Calculated properties

r2SCAN run on tetragonal CuGaSiSe4 (No. 82) finished: static εr = 9.8
r²SCAN+rVV10 and HSE06 run on triclinic Cu(AsF6)2 (No. 2) finished: static εr = 4.3
r²SCAN and r²SCAN+rVV10 run on δ-GeS2 finished: static εr = 6.5
r²SCAN and r²SCAN+rVV10 run on quadruple perovskite Cs4Bi2CdCl12 finished: static εr = 8.5
r²SCAN and HSE06 run on triclinic Gd4Hf3O12 (No. 2) finished: static εr = 17.6
r2SCAN run on orthorhombic Ca2SnO4 (No. 55) finished: static εr = 11.7
r2SCAN run on AgGaGeS4 (I-4) finished: static εr = 8.6
r²SCAN and r²SCAN+rVV10 run on monoclinic C10H10BaO8S2 (No. 15) finished: static εr = 5.7